| compound | space group | case | method | remark | result |
|---|---|---|---|---|---|
| monoclinic hafnium(IV) oxide | P21/c, no. 14 | Sc–Nb complex (ScHf–NbHf), charge +1, spin 1/2, about C1 symmetry, nucleus: Nb with 7 O at 1.88 to 2.28 Å, part of the defect, 4.27 Å from the atom with the most spin | HSE06 | transition-metal guests' couplings missed their lab check | isotropic ⁹³Nb hyperfine coupling a 0.24 MHz; axial ⁹³Nb hyperfine coupling b (A∥ = a + 2b) -0.13 MHz |
| the reaction SiCl4* → SiCl3* + Cl* on Si-terminated tetragonal WSi2(112) precovered with 4.8 CH3 per nm² | - | 1.24 nm² cell | harmonic transition-state theory on RPBE//rev-vdW-DF2 | only an estimate, as no saddle converged; may be too fast, as any rise to the separated fragments isn't counted | log10 of the reaction probability per collision from the gas (300 °C, if the layer doesn't block it) -24.5 |
| substitutional H on an O site in amorphous indium tin oxide (In/Sn = 9/1) | - | - | HSE06 (relaxed in HSE06) | a learned potential made the glass; not checked against measurements; the RPA puts such levels lower in energy; some of its traps are shallow in r2SCAN, and may ionise in a larger cell; leaves out sites that trap nothing; at some sites another trap is over 1 eV lower | standard deviation over sites of the transition level (+1/-1) 0.46 eV; standard deviation over sites of the transition level (+1/-1, after any downhill hop at each charge) 0.52 eV |
| Pt-doped Cu Σ5 (310)[001] symmetric tilt grain boundary (fcc) | - | one solute atom per 0.81 nm² | RPBE | only its sign in r2SCAN was checked against measurements | Rice-Wang change in the work of separation per solute atom (negative if embrittling) (solute at its most stable site on either fracture surface) 0.16 eV |
| reaction of Ni(CH2CHCH2)2 with PH3 to form Ni(CH2CHCH2)(PH2) and CH3CHCH2 in the gas phase | - | - | ωB97M-V//ωB97X-D3(BJ) | - | Eckart tunneling factor at the highest transition state (100 °C) 2.2; Eckart tunneling factor at the highest transition state (200 °C) 1.6; Eckart tunneling factor at the highest transition state (300 °C) 1.4; Eckart tunneling factor at the highest transition state (400 °C) 1.3 |
| Ga–O bond cleavage by HF in the gallium silicate cluster model Ga(OH)2(H2O)-OSi(OH)3 in aqueous solution | - | 3 further explicit waters, etchant at 1 mol/L, a path on which the metal first binds the new group | ωB97M-V/SMD//B3LYP-D4 | this method missed its lab check; includes the metal's uptake of water; the metal may hold too few waters; forms with a further bridge, which can be much lower, were left out | electronic energy of the product complex relative to the separated reactants -90.2 kJ/mol |
| the aqueous oxidation of the Si-Si bond of SiHF2-SiH3 (a cluster model of silicon) by H2O2 with HCl | - | 3 further explicit waters, etchant at 1 mol/L, its parts already together, multistep oxidation | PBE0-D3(BJ)/SMD//B3LYP-D4 | this method missed its lab check | Gibbs energy barrier at 25 °C (largest rise from the reactants or any minimum reached first) 67.9 kJ/mol; log10 of the Eyring rate per bond in s⁻¹ (25 °C, 1 mol/L of preassociated etchant) 0.9 |
| monoclinic ZrO2 | P21/c | Cl on O's site next to N on O's site, charge +3, spin 1/2, on the O site with 3 Zr at a mean 2.09 Å and the O site with 3 Zr at a mean 2.09 Å, about C1 symmetry, nucleus: Zr with 7 O at 2.03 to 2.28 Å, 3.1 Å from the atom with the most spin | PBEsol on HSE06 geometries | the isotropic part lacks core polarization | axial ⁹¹Zr hyperfine coupling b (A∥ = a + 2b) -3.61 MHz |